Calculated properties

Compound	System	Theory	Remark	Result
a-HfO₂	reaction Hf-O + NH3 → Hf-NH2 + H-O of one molecule with one Hf-O bond, average of 3 typical bonds	r2SCAN+rVV10	barely checked against measurements; a learned potential made the glass; probably about 0.2 eV too low, to judge by coupled cluster on molecules; the search is unsure in glasses with a metal; at some sites the attacked bond doesn't fully break	saddle-point energy (isolated molecule + pristine glass taken as zero) 2.53 eV
amorphous Ga-Zn mixed oxide with a molar Ga-to-Zn ratio of 1:1	Ga atom (bonded to 4 O; 3.28 Å from the defect) at an O vacancy (charge 0; the missing O was bonded to 2 Ga and 1 Zn; nearest metals Ga at 1.4 Å, Zn at 1.8 Å, Ga at 2.1 Å, Ga at 3.3 Å and Zn at 3.3 Å)	HSE06 on r2SCAN geometries	such values missed their lab check; a learned potential made the glass	⁷¹Ga quadrupolar coupling constant C_Q -16.7 MHz